NaCu4Sb2 (R-3m): calculated and measured properties

Lattice constant a. Calculations give 4.289 Å with DFT (PBE) and 4.239 Å with DFT (r2SCAN). In the lab it is 4.262 Å (CaCu4P2 type).

Lattice constant c. Calculations give 25.43 Å with DFT (r2SCAN) and 25.68 Å with DFT (PBE). Experiment gives 25.413 Å (CaCu4P2 type).